First-principles data

We ran PBE on MoRu3 (Pm-3m) and found that its density of states within about 0.2 eV of the Fermi level is 0.899 states/eV per atom, its mean Fermi velocity is 5.075 10⁵ m/s, its shear modulus (Hill average) is 160.5 GPa, its Young's modulus (Hill average) is 409.2 GPa, its elastic constant C11 is 437.4 GPa and its elastic constant C12 is 235.4 GPa. When cubic CaF$_2$ (+1% (001) biaxial strain) is calculated with PBE0@PBE, the calculated band gap is 10.16 eV. Measurements on unstrained CaF2 (Fm-3m) find a band gap of 12.0 eV (approximate value). We ran HSEsol on WCu$_2$S$_2$Se$_2$ (#42) (P = 6 GPa) and found that its calculated smallest direct gap is 1.767 eV. When PdIrTi$_2$Si$_4$ (#6) (uniaxial strain ∥ [010]: +0.75%) is calculated with PET-OMat-S (machine-learned potential), the volume is 14.7 Å³ per atom. When ordered InGa$_{0.5}$Al$_{0.5}$O$_3$ (#146) (+3% strain along [11$\bar{2}$0], no Poisson relaxation) is calculated with MACE-MPA-0+D3(BJ) (machine-learned potential), the energy relative to the unstrained cell is 9.667 meV/atom and the uniaxial stress, positive in tension is 9.326 GPa. When YNaS$_2$ (#166) is calculated with GLLB-SC, the hole mass (harmonic mean over directions) is 0.693 m_e. We ran PBEsol on B31 NiSi ([010]–[100] shear strain: +3%) and found that its mean distance to the nearest neighbour is 2.264 Å, its shortest distance from Si to its first shell of neighbours is 2.264 Å and its longest distance from Si to its first shell of neighbours is 2.690 Å. We ran MACE-MPA-0+D3(BJ) (machine-learned potential) on Sc2ZnSnO6 (P-6m2) and found that its elastic constant C44 is 61.44 GPa. We ran HSEsol on TaNb2VO10 (Pm) and found that its calculated band gap is 2.87 eV. When Mo$_3$Ta$_3$C$_2$N (#143) is calculated with SevenNet-l3i5 (machine-learned potential), the lowest optical phonon at the zone centre (negative if imaginary) is 97.19 cm⁻¹. When ordered Hf$_{0.25}$Zr$_{0.75}$O$_2$ (#121) is calculated with HSE06@PBE, the calculated band gap is 6.20 eV. When PtPdCd2 (C2/m) is calculated with r2SCAN, the density of states within about 0.2 eV of the Fermi level is 0.423 states/eV per atom and the mean Fermi velocity is 7.004 10⁵ m/s. When NbWMoS6 (Cm) (+3% biaxial strain in the (010) plane) is calculated with r2SCAN+D3(BJ), the density of states within about 0.2 eV of the Fermi level is 0.292 states/eV per atom, the energy relative to the unstrained cell is 12.71 meV/atom and the mean in-plane stress, positive in tension is 3.716 GPa. When wurtzite AlP is calculated with rev-vdW-DF2, the transverse speed of sound in a polycrystal is 4.491 km/s and the elastic Debye temperature is 540.7 K. As measured, AlP (F-43m) has a Debye temperature of 687 K (300 K). When GeSi$_6$C (#8) is calculated with PBEsol, the mean distance from the Ge site to its 4 nearest neighbours is 2.406 Å. We ran MS2 on a two-dimensional crystal of ordered MoS$_{1.5}$Se$_{0.5}$ (remark: doubtful: the gap is so narrow that the bands may be crossed or inverted) and found that its calculated smallest direct gap is 0.060 eV. We ran PBE on InAg (#221) and found that its density of states within about 0.2 eV of the Fermi level is 0.406 states/eV per atom, its mean Fermi velocity is 11.78 10⁵ m/s, its elastic constant C11 is 48.12 GPa, its elastic constant C12 is 60.18 GPa and its elastic constant C44 is 0.15 GPa. When ScGaO$_3$ (#156) is calculated with WC, the volume is 10.8 Å³ per atom. When NiSO$_3$ (#62) is calculated with PBE+U, the volume is 10.8 Å³ per atom. We ran PBE on Li2CdSiTe4 (I-4) and found that its hole mass (harmonic mean over directions) is 0.435 m_e, its shear modulus (Hill average) is 10.95 GPa, its Young's modulus (Hill average) is 28.73 GPa, its elastic constant C11 is 35.43 GPa and its elastic constant C12 is 17.73 GPa. When NiNbGe$_2$Si$_2$ (#5) is calculated with PBE, the formation energy is 0.01 eV per atom. We ran PBE+D3(BJ) on ordered W$_{0.5}$Mo$_{0.5}$S$_{1.5}$Te$_{0.5}$ (#156) (-4.5% (0001) biaxial strain) and found that its lattice constant a is 3.086 Å, its lattice constant c is 12.65 Å, its density is 8.009 g/cm³, its mean distance to the nearest neighbour is 2.436 Å, its shortest distance from Te to its first shell of neighbours is 2.697 Å and its longest distance from Te to its first shell of neighbours is 2.697 Å. We ran r2SCAN on InB3As4 (P-43m) and found that its density is 5.409 g/cm³, its mean distance to the nearest neighbour is 2.206 Å, its lattice constant a is 5.158 Å and its mean distance from the B site to its 4 nearest neighbours is 2.173 Å. We ran PBEsol on CuGaNi$_8$La$_2$ (#187) and found that its formation energy is -0.34 eV per atom.